Calculated properties

otherwise H-covered Si(001) with a (2×1) reconstruction, reaction BH2* + H* → BH* + H2(g) (elimination from an adsorbed fragment; the group's H leaves with the other site's H) at the two atoms of one dimer (Ge-BH2 and Ge-H), in-plane supercell area 2.36 nm² by rev-vdW-DF2//r2SCAN+rVV10 (remark: not checked against measurements; other bonds change too; the surface rearranged as it relaxed) → Ea (relative to the path's starting point) 1.46 eV, reverse activation energy from the adsorbed products 0.21 eV
pristine Ru(0001), Cl atom (bonded to Ta, and to 2 Ru of the surface; one of 2 alike) of intact adsorbed TaCl5, at a coverage of 0.99/nm² by r2SCAN ΔSCF on r2SCAN+rVV10 geometries (remark: its lab check passed, but had no case like this) → binding energy Eb of the chlorine 2p3/2 level with respect to the Fermi energy after calibration to one experimental line 198.94 eV
gas-phase oxidative addition Pt(CH3)2(cod) + HI → PtH(CH3)2(cod)I, cod: 1,5-cyclooctadiene by ωB97M-V//ωB97X-D3(BJ) → transmission coefficient κ (Eckart tunneling, highest TS, 100 °C) 1, transmission coefficient κ (Eckart tunneling, highest TS, 200 °C) 1, transmission coefficient κ (Eckart tunneling, highest TS, 300 °C) 1, transmission coefficient κ (Eckart tunneling, highest TS, 400 °C) 1
gas-phase dissociative ionization e⁻ + Y(iPr-fmd) → Y⁺ + iPr-fmd + 2 e⁻, iPr-fmd: N,N'-diisopropylformamidinato by r2SCAN-D4//ωB97X-D3(BJ) (remark: not checked against measurements; a ground state's spin is unsure) → thermochemical threshold Eth(0 K) 10.48 eV
gaseous PbF2⁻, doublet, anion of: lead difluoride by ωB97X-D3(BJ) → zero-point energy 0.060 eV
atomic I adlayer on Al-terminated Ni2Al3(10-11), slab cell with a surface area of 1.21 nm² by r2SCAN+rVV10//rev-vdW-DF2 (remark: not checked against measurements) → ΔEf per adsorbate at 5.8 nm^-2 vs. I2(g), mean -2.04 eV, ΔEf per adsorbate at 6.6 nm^-2 vs. I2(g), mean -1.91 eV, ΔEf per adsorbate at 7.4 nm^-2 vs. I2(g), mean -1.83 eV
second intermediate in the aqueous oxidation of the Ga-As bond of Ga(OH)2(H2O)-AsH2 (a cluster model of GaAs) by HO2⁻, 3 further explicit waters, etchant at 1 mol/L, multistep oxidation; at this point: with the bond whole and a new group other than water on the metal after the oxidant has split by ωB97M-V/SMD//B3LYP-D4 → Wiberg bond order (WBO) of the gallium–arsenic bond to the leaving group 0.64, central Ga atomic charge (IAO) 1.10 e, intrinsic atomic orbital (IAO) charge of the departing arsenic 0.81 e
baddeleyite (ZrO2), Ga substitutional on Zr, q = -1, n_def = 1 × 10²⁰ cm⁻³, no scattering by free carriers by PBEsol (partly with r2SCAN force constants) + T-matrix and Boltzmann transport (remark: the same calculation in r2SCAN missed its lab check on dopants that give free carriers; the host's anharmonic force constants fit less well than usual) → mean inverse phonon lifetime at 1.5 THz from the defect mass difference alone 0.029 ns⁻¹, mean inverse phonon lifetime at 2 THz from the defect mass difference alone 0.095 ns⁻¹, mean inverse phonon lifetime at 3 THz from the defect mass difference alone 0.68 ns⁻¹, mean inverse phonon lifetime at 4 THz from the defect mass difference alone 2.3 ns⁻¹, mean inverse phonon lifetime at 6 THz from the defect mass difference alone 7.2 ns⁻¹, mean inverse phonon lifetime at 8 THz from the defect mass difference alone 8.4 ns⁻¹
amorphous InGaZnO_x (In/Ga/Zn molar ratio 1/3/6), O atom (bonded to 1 Ga and 3 Zn; 3.84 Å from the defect) at an O vacancy holding one H (charge +1; as H on metal; the missing O was bonded to 1 In, 1 Ga and 1 Zn; nearest metals Ga at 2.0 Å, Zn at 2.3 Å, In at 2.7 Å, Zn at 3.3 Å and Zn at 3.5 Å) by HSE06 on r2SCAN geometries (remark: such values missed their lab check; a learned potential made the glass; includes a lasting rearrangement of the glass) → NQCC C_Q for ¹⁷O -1.19 MHz
gas-phase dissociative ionization e⁻ + SnCl4(PMe3) → SnCl4 + PMe3⁺ + 2 e⁻ by B2GP-PLYP-D3(BJ)//ωB97X-D3(BJ) (remark: not checked against measurements) → thermochemical threshold Eth(0 K) 8.69 eV
AlN (wurtzite), Sr content 8.33% and Sn content 8.33% of cation sites, fully relaxed Al40Sr4Sn4N48 supercell, one special quasi-random structure by DFT-LDA (remark: the same calculation in r2SCAN+rVV10 missed its lab check) → electromechanical coupling coefficient k_t² 6.4 %
pristine Cu(111), ordered monolayer of the phosphonic acid C4H11O3P (R-PO(OH)2 → RPO3H* + ½ H2, R = butyl), molecular coverage 5.21 nm⁻², 2 per periodic cell by optB88-vdW on rev-vdW-DF2 geometries (remark: not checked against measurements; noisy by about 0.05 eV) → work function of the surface without the monolayer 5.08 eV